Calculated properties

DFT (PBE) predicts that a P-for-As substitution in zircon-type LuAsO4 (site fraction 1/8) (remark: doubtful: it includes the strain energy of another functional's geometry) has a substitutional energy of -4.27 eV.
DFT (PBE) predicts that a Zr-for-In substitution in InHF2 [No. 123] (site fraction 1/8) (remark: doubtful) has a substitutional energy of -4.19 eV.
PW91 gives Pb substituting for Ga (site 3 of 4) in Ga6P5As [R3] (1 in 12) (remark: doubtful: it includes the strain energy of another functional's geometry) a substitutional energy of 2.04 eV.
PBE+D3(BJ) predicts that a Cd-for-In substitution in InS [No. 194] (site fraction 1/16) has a substitutional energy of 0.92 eV.
DFT (PBEsol) predicts that an Al-for-In substitution (5-fold site) in In2S3 [No. 169] (site fraction 1/12) has a substitutional energy of -1.12 eV.
DFT (PBE) predicts that Te substituting for As (site 2 of 3) in Ca2Be4As3P [P1] (1 in 15) (remark: doubtful) has a substitutional energy of 0.97 eV.
r2SCAN meta-GGA predicts that a Fe-for-Co substitution in YCo2B2 [No. 139] (site fraction 1/10) (remark: doubtful: it includes the strain energy of another functional's geometry) has a substitutional energy of 0.56 eV.
DFT (PBE) predicts that a Sn-for-Ge substitution in Pt3GeSi [No. 63] (site fraction 1/6) has a substitutional energy of 0.18 eV.